Simulation summary

## ZrNi2Cd3 (P6/mmm)
vdW-DF2 results
energy of formation: 0.18 eV per atom

## MnRu5Si4 (P4/mmm)
MS-B86bl results
remark: not the ground state
energy of formation: -0.60 eV per atom